First-principles data

compound & system & method & remark & result \\
\hline
InGaZnO4 (amorphous) & O atom (bonded to 2 In, 1 Ga and 1 Zn at 2.09 to 2.18 Å), no defects, quench #2 & HSE06 on r2SCAN geometries & such values missed their lab check; a learned potential made the glass & electric quadrupole coupling constant C_Q of the O-17 nucleus -2.45 MHz \\
In2O3 (amorphous) & O atom (bonded to 4 In; 3.50 Å from the defect) at interstitial H (charge +1; as a hydroxyl; nearest metals In at 2.6 Å, In at 2.7 Å, In at 2.8 Å, In at 2.9 Å and In at 3.1 Å) & HSE06 on r2SCAN geometries & such values missed their lab check; a learned potential made the glass & electric quadrupole coupling constant C_Q of the O-17 nucleus -1.99 MHz \\
a-In–Ga–Zn–O with cation ratio In:Ga:Zn = 4:2:3 & O atom (bonded to 1 In, 1 Ga and 2 Zn at 1.96 to 2.17 Å), no defects, quench #2 & LAK on r2SCAN geometries & such values missed their lab check; a learned potential made the glass & electric quadrupole coupling constant C_Q of the O-17 nucleus 2.06 MHz \\
a-In–Ga–Zn–O with cation ratio In:Ga:Zn = 5:1:6 & O atom (bonded to 1 In, 1 Ga and 2 Zn; 3.20 Å from the defect) at an O vacancy holding two H (charge 0; as two H on metals; the missing O was bonded to 1 In and 3 Zn; nearest metals Zn at 1.9 Å, Zn at 1.9 Å, In at 2.1 Å, Zn at 2.2 Å and In at 3.6 Å) & HSE06 on r2SCAN geometries & such values missed their lab check; a learned potential made the glass & electric quadrupole coupling constant C_Q of the O-17 nucleus -3.66 MHz \\
a-In–Ga–Zn–O with cation ratio In:Ga:Zn = 1:2:1 & O atom (bonded to 2 In, 1 Ga and 1 Zn; 2.82 Å from the defect) at an O vacancy holding one H (charge +1; as H on metal; the missing O was bonded to 1 In, 2 Ga and 1 Zn; nearest metals Ga at 1.8 Å, In at 2.0 Å, Ga at 2.5 Å, Zn at 2.6 Å and Ga at 3.7 Å) & HSE06 on r2SCAN geometries & such values missed their lab check; a learned potential made the glass; the sign means little, as η is near 1 & electric quadrupole coupling constant C_Q of the O-17 nucleus 3.73 MHz \\
gallium zinc oxide (amorphous, 1 Ga per 2 Zn) & O atom (bonded to 3 Zn; to 4 Zn without the defect; 2.11 Å from the defect) at interstitial H (charge -1; as H on metal; nearest metals Ga at 1.5 Å, Zn at 2.2 Å, Zn at 2.3 Å, Zn at 2.9 Å and Zn at 3.4 Å) & LAK on r2SCAN geometries & such values missed their lab check; a learned potential made the glass; usually not the lowest form at this charge & electric quadrupole coupling constant C_Q of the O-17 nucleus 3.82 MHz \\
amorphous In-Zn oxide (In:Zn = 1:3) & O atom (neighbours Zn at 1.95 Å (which has 3 O), Zn at 1.98 Å (4 O), In at 2.09 Å (5 O), In at 2.13 Å (6 O); 2.78 Å from the defect) at an O vacancy (charge 0; the missing O was bonded to 2 In and 2 Zn; nearest metals Zn at 1.6 Å, In at 2.0 Å, Zn at 2.2 Å, In at 2.6 Å and Zn at 2.7 Å) & DFT (r2SCAN) & such values missed their lab check; a learned potential made the glass; it may ionize in a larger cell & electric quadrupole coupling constant C_Q of the O-17 nucleus 4.23 MHz; asymmetry parameter η of the electric field gradient tensor 0.39 \\
a-In–Ga–Zn–O with cation ratio In:Ga:Zn = 2:1:2 & O atom (bonded to 2 In, 1 Ga and 1 Zn; 2.73 Å from the defect) at interstitial H (charge -1; as H on metal; nearest metals In at 1.8 Å, In at 2.0 Å, In at 3.0 Å, Ga at 3.0 Å and Zn at 3.2 Å) & LAK on r2SCAN geometries & such values missed their lab check; a learned potential made the glass; usually not the lowest form at this charge & electric quadrupole coupling constant C_Q of the O-17 nucleus -2.45 MHz \\
a-In–Ga–Zn–O with cation ratio In:Ga:Zn = 3:1:2 & O atom (bonded to 1 Ga and 3 Zn at 1.97 to 2.03 Å), no defects, quench #3 & HSE06 on r2SCAN geometries & such values missed their lab check; a learned potential made the glass & electric quadrupole coupling constant C_Q of the O-17 nucleus -2.70 MHz \\
amorphous In-Ga-Zn oxide (In:Ga:Zn = 1:1:4) & O atom (bonded to 1 In, 1 Ga and 2 Zn; 2.88 Å from the defect) at an O vacancy holding two H (charge 0; as two H on metals; the missing O was bonded to 4 Zn; nearest metals Zn at 1.9 Å, Zn at 2.0 Å, Zn at 2.1 Å, Zn at 2.1 Å and Zn at 3.7 Å) & HSE06 on r2SCAN geometries & such values missed their lab check; a learned potential made the glass; includes a lasting rearrangement of the glass & electric quadrupole coupling constant C_Q of the O-17 nucleus -2.53 MHz \\
amorphous Ga-Zn oxide (Ga:Zn = 1:1) & O atom (bonded to 2 Ga and 1 Zn at 1.81 to 1.96 Å), defect-free, quenched sample 2 & HSE06 on r2SCAN geometries & such values missed their lab check; a learned potential made the glass & electric quadrupole coupling constant C_Q of the O-17 nucleus 5.26 MHz \\
a-In–Ga–Zn–O with cation ratio In:Ga:Zn = 1:3:6 & O atom (bonded to 1 Ga and 3 Zn; 2.47 Å from the defect) at interstitial H (charge -1; as a hydroxyl; nearest metals Zn at 2.3 Å, Zn at 2.4 Å, Ga at 2.4 Å, Zn at 2.7 Å and Zn at 2.9 Å) & LAK on r2SCAN geometries & such values missed their lab check; a learned potential made the glass; metals trap two of the electrons, and in HSE06 such forms are almost never as stable as charge +1 & electric quadrupole coupling constant C_Q of the O-17 nucleus -1.85 MHz \\
indium gallium oxide (amorphous, 3 In per 1 Ga) & O atom (bonded to 3 In; 2.41 Å from the defect) at interstitial H (charge -1; as a hydroxyl; nearest metals In at 2.7 Å, In at 2.7 Å, In at 2.7 Å, In at 2.8 Å and In at 2.9 Å) & LAK on r2SCAN geometries & such values missed their lab check; a learned potential made the glass; it may ionize in a larger cell; metals trap two of the electrons, and in HSE06 such forms are almost never as stable as charge +1 & electric quadrupole coupling constant C_Q of the O-17 nucleus 4.36 MHz \\
a-In–Ga–Zn–O with cation ratio In:Ga:Zn = 3:1:1 & O atom (bonded to 3 In; 3.13 Å from the defect) at an O vacancy holding one H (charge +1; as H on metal; the missing O was bonded to 3 In and 1 Ga; nearest metals Ga at 1.7 Å, In at 2.3 Å, In at 2.6 Å, In at 2.7 Å and In at 3.3 Å) & DFT (r2SCAN) & such values missed their lab check; a learned potential made the glass & electric quadrupole coupling constant C_Q of the O-17 nucleus 4.67 MHz; asymmetry parameter η of the electric field gradient tensor 0.28 \\
indium gallium oxide (amorphous, 1 In per 2 Ga) & O atom (bonded to 2 In and 1 Ga; 3.25 Å from the defect) at an O vacancy (charge +2; the missing O was bonded to 4 In; nearest metals In at 2.0 Å, In at 2.2 Å, In at 2.5 Å, Ga at 3.2 Å and In at 3.5 Å) & LAK on r2SCAN geometries & such values missed their lab check; a learned potential made the glass; includes a lasting rearrangement of the glass & electric quadrupole coupling constant C_Q of the O-17 nucleus 4.78 MHz \\
gallium zinc oxide (amorphous, 1 Ga per 5 Zn) & O atom (bonded to 3 Zn; 3.54 Å from the defect) at interstitial H (charge +1; as a hydroxyl; nearest metals Ga at 2.3 Å, Zn at 2.6 Å, Ga at 2.7 Å, Zn at 2.9 Å and Zn at 3.1 Å) & LAK on r2SCAN geometries & such values missed their lab check; a learned potential made the glass & electric quadrupole coupling constant C_Q of the O-17 nucleus 3.74 MHz \\
a-In–Ga–Zn–O with cation ratio In:Ga:Zn = 2:1:1 & O atom (bonded to 2 In and 1 Ga; 3.49 Å from the defect) at interstitial H (charge -1; as H on metal; nearest metals In at 1.7 Å, Zn at 2.3 Å, Ga at 3.0 Å, In at 3.4 Å and In at 3.4 Å) & HSE06 on r2SCAN geometries & such values missed their lab check; a learned potential made the glass; usually not the lowest form at this charge & electric quadrupole coupling constant C_Q of the O-17 nucleus 5.06 MHz \\
a-In–Ga–Zn–O with cation ratio In:Ga:Zn = 1:3:2 & O atom (bonded to 2 In and 1 Ga at 1.81 to 2.24 Å), no defects, quench #4 & r2SCAN with semicore states & such values missed their lab check; a learned potential made the glass & electric quadrupole coupling constant C_Q of the O-17 nucleus 4.54 MHz \\
indium zinc oxide (amorphous, 2 In per 1 Zn) & O atom (bonded to 2 In and 2 Zn; to 2 In and 1 Zn without the defect; 3.91 Å from the defect) at interstitial H (charge +1; as a hydroxyl; nearest metals Zn at 2.4 Å, In at 2.7 Å, In at 2.7 Å, Zn at 2.8 Å and In at 2.9 Å) & HSE06 on r2SCAN geometries & such values missed their lab check; a learned potential made the glass; includes a lasting rearrangement of the glass; the sign means little, as η is near 1 & electric quadrupole coupling constant C_Q of the O-17 nucleus -1.55 MHz \\
amorphous In-Ga oxide (In:Ga = 1:1) & O atom (bonded to 4 In; 3.19 Å from the defect) at an O vacancy (charge +2; the missing O was bonded to 4 In; nearest metals In at 2.1 Å, In at 2.2 Å, In at 2.5 Å, In at 2.7 Å and Ga at 3.7 Å) & HSE06 on r2SCAN geometries & such values missed their lab check; a learned potential made the glass & electric quadrupole coupling constant C_Q of the O-17 nucleus 4.01 MHz \\
indium zinc oxide (amorphous, 5 In per 1 Zn) & O atom (bonded to 3 In; 3.21 Å from the defect) at an O vacancy (charge 0; the missing O was bonded to 3 In; nearest metals In at 1.9 Å, In at 2.5 Å, In at 2.5 Å, In at 3.1 Å and In at 3.3 Å) & DFT (r2SCAN) & such values missed their lab check; a learned potential made the glass; it may ionize in a larger cell & electric quadrupole coupling constant C_Q of the O-17 nucleus 3.22 MHz; asymmetry parameter η of the electric field gradient tensor 0.49 \\
gallium zinc oxide (amorphous, 2 Ga per 1 Zn) & O atom (bonded to 2 Ga and 1 Zn; 2.45 Å from the defect) at an O vacancy holding one H (charge -1; as H on metal; the missing O was bonded to 2 Ga and 2 Zn; nearest metals Ga at 1.1 Å, Ga at 1.7 Å, Zn at 2.5 Å, Ga at 3.2 Å and Zn at 3.4 Å) & LAK on r2SCAN geometries & such values missed their lab check; a learned potential made the glass; metals trap two of the electrons, and in HSE06 such forms are almost never as stable as charge +1; includes a lasting rearrangement of the glass & electric quadrupole coupling constant C_Q of the O-17 nucleus 4.67 MHz \\
a-In–Ga–Zn–O with cation ratio In:Ga:Zn = 1:1:2 & O atom (bonded to 2 In and 2 Zn; 3.86 Å from the defect) at interstitial H (charge -1; as H on metal; nearest metals Zn at 1.7 Å, In at 1.9 Å, Zn at 3.2 Å, Ga at 3.3 Å and Ga at 3.3 Å) & HSE06 on r2SCAN geometries & such values missed their lab check; a learned potential made the glass; usually not the lowest form at this charge & electric quadrupole coupling constant C_Q of the O-17 nucleus 3.26 MHz \\
a-In–Ga–Zn–O with cation ratio In:Ga:Zn = 3:2:1 & O atom (bonded to 3 In and 1 Zn at 1.94 to 2.23 Å), no defects, quench #1 & DFT (r2SCAN) & such values missed their lab check; a learned potential made the glass & electric quadrupole coupling constant C_Q of the O-17 nucleus 3.19 MHz; asymmetry parameter η of the electric field gradient tensor 0.19 \\